Computed values

We ran RPBE//rev-vdW-DF2 on SiH$_{3}$Cl(ads) → SiH$_{3}$(ads) + Cl(ads) on Si-terminated tetragonal MoSi$_{2}$(112), CO-precovered at 9.7 nm⁻² (supercell area of 1.24 nm²) (remark: the surface itself rearranges; the layer rearranges into a lower form than its reference; an adsorbed state may be short-lived; the layer has a lower arrangement that the search missed; counts from the reactant's rearranged layer; the top may be too high, as its layer is in a higher form than the reactant's; may include a further rebuilding of the surface; only an estimate, as no saddle converged; the reactant is unbound in this method, so this means little) and found that its E$_{a}$ from the adsorbed reactant is 2.68 eV.
We ran transition-state theory on PBEsol with r2SCAN+rVV10's prefactor on a single Sb adatom at a close-packed step of Cu(100) (remark: the same calculation in r2SCAN+rVV10 missed its lab check on barriers) and found that its downhill hop rate across the step edge, per path, 25 °C is 1e-08 s⁻¹, its downhill hop rate across the step edge, per path, 100 °C is 0.00013 s⁻¹, its downhill hop rate across the step edge, per path, 250 °C is 6.0 s⁻¹ and its downhill hop rate across the step edge, per path, 400 °C is 2300 s⁻¹.
We ran r2SCAN molecular dynamics on a recoiling C atom in SiC (P63mc) (4H polytype, on one of the polytype's inequivalent sites, bonded to 4 Si, 192-atom cell at 0 K, kicked along [-1 0.52 0.48 0.73], 45° from pointing at a bonded neighbour, on a line that passes 0.9 Å from the Si atom 4.3 Å ahead) and found that its greatest distance of the primary recoil atom from its original site for an initial kinetic energy of 29.7 eV is 4.90 Å.
When the etch step (*O)SiF3 + *Si-F → *O-*Si + SiF4(g) (SiF4 leaving, with a neighbour's F; once the site has reacted with 1 HF) on fluorine-terminated (0001) surface of α-quartz SiO$_{2}$ (9.7 F atoms per nm²) (cell area 1.44 nm²) is calculated with r2SCAN+rVV10 (remark: one edge is a state of the slab's back), the vacuum-aligned HOMO level of the starting slab is -9.24 eV, the position of the slab's lowest empty level prior to reaction, with the vacuum level set to zero is -2.67 eV and the highest occupied orbital energy ε$_{HOMO}$ of the slab relative to E$_{vac}$ (post-step, any volatile product removed) is -9.01 eV.
We ran ωB97M-V//ωB97X-D3(BJ) on the gas-phase proton-transfer reaction WF$_{6}$ + PH$_{3}$ → W(PH$_{2}$)F$_{5}$ + HF (remark: this method missed its lab check on transition metals' reaction enthalpies) and found that its molar reaction enthalpy Δ$_{r}$H at T = 298 K is 144.8 kJ/mol, its reaction Gibbs energy Δ$_{r}$G at 100 °C and 1 bar is 136.8 kJ/mol, its reaction Gibbs energy Δ$_{r}$G at 200 °C and 1 bar is 134.6 kJ/mol, its reaction Gibbs energy Δ$_{r}$G at 300 °C and 1 bar is 132.3 kJ/mol and its reaction Gibbs energy Δ$_{r}$G at 400 °C and 1 bar is 129.8 kJ/mol.
We ran r²SCAN on vacancy-mediated tantalum diffusion in ruthenium monosilicide (RuSi) (Pm$\bar{3}$m, No. 221) (occupying the Si lattice site, associated with a missing Si atom) (remark: not checked against measurements; may not be converged with the cell's size) and found that its vacancy–solute binding energy, positive for attraction is 0.31 eV.
We ran RPBE//rev-vdW-DF2 on SiClI* dissociation to SiI* + Cl* over Si-terminated HfSi(210) (lattice constants b < c < a) (remark: not checked against measurements) and found that its energy change of the surface reaction, each species adsorbed on its own is -0.38 eV.
When the reaction Ni(dmap)2(g) + 2 Al(C2H5)3(g) → Ni(s) + 2 Al(C2H5)2(dmap)(g) + 2 C2H4(g) + H2(g) (dmap: 1-dimethylamino-2-propoxide) is calculated with r2SCAN+rVV10//rev-vdW-DF2 (remark: this method missed its lab check, putting depositions too far uphill), the electronic energy of reaction is -2.20 eV, the free energy change of the reaction at 200 °C, 1 bar of each gas is -3.52 eV, the free energy change of the reaction at 300 °C, 1 bar of each gas is -3.75 eV and the free energy change of the reaction at 400 °C, 1 bar of each gas is -3.98 eV.
We ran PBE0-D3(BJ) on r2SCAN+rVV10 geometries on the reaction Si-Si + NH3 → Si-NH2 + H-Si of one molecule with one Si-Si bond in Si$_{40}$O$_{70}$ model of amorphous SiOₓ with x = 1.75 (lowest value found among bonds of this type) (remark: the same calculation in r2SCAN+rVV10 missed its lab check on reaction energies; the glass is a bond-switching model) and found that its overall reaction energy from the free gas molecule and guest-free glass to the product (negative if downhill) is -0.83 eV.
When cleavage of B-O in B(OH)F-OSi(OH)$_{3}$ (cluster model for borosilicate glass) by HF alongside H$_{3}$PO$_{4}$, in water (with 3 extra waters treated explicitly, 1 mol L⁻¹ preassembled etchant, via an associative path other than the lowest path identified) is calculated with LC-ωPBE-D3(BJ)/SMD//B3LYP-D4 (remark: this method missed its lab check; rough, as a constrained structure stands in for a saddle), the Gibbs free energy barrier at 25 °C (largest rise from the reactants or any preceding minimum) is 53.4 kJ/mol.
We ran PBEsol ΔSCF on HSE06 geometries on an O atom (bonded to 2 Si at 1.60 to 1.61 Å with an angle of 142°; 3.5 Å from the defect's centre; 4.2 Å into the amorphous Si4O5N2 from the other interface) at an N dangling bond (backed by two Si) with O in place of the N (charge 0; 3.6 Å into the amorphous Si4O5N2 from the interface) in a stack of Si4O5N2 on Si(001) (remark: atoms' shifts narrowly missed their lab check; one small model of the interface) and found that its O 1s core-level shift with respect to the mean binding energy in the interior of a-Si$_{4}$O$_{5}$N$_{2}$ without the defect is -0.18 eV, its O 1s ΔBE (initial-state part, ref. mean BE inside a-Si$_{4}$O$_{5}$N$_{2}$ without the defect) is -0.25 eV and its O 1s binding energy shift arising from final-state effects, relative to the average line inside the amorphous Si$_{4}$O$_{5}$N$_{2}$ in the absence of the defect is 0.07 eV.
When cyclo[CCHCHCHCHCH]* -> CHCHCHCHCHC* on Al/Ru-terminated RuAl(110) is calculated with optB88-vdW//rev-vdW-DF2 (remark: not checked against measurements), the energy change of the surface reaction, each species adsorbed on its own is -0.02 eV.